Crystal  Functional  Remark  Formation energy [eV]
lone Ti in HfO2 at Δμ(O) = −3 eV  VASP (HSE06 single points, Freysoldt)  Fermi level 2 eV below the conduction edge  0.329